{"formula": "ZrSn₂S₂Se₄", "sg": "C2/m", "xc": "vdW-DF3-opt1", "ΔE_f [eV per atom]": -0.71}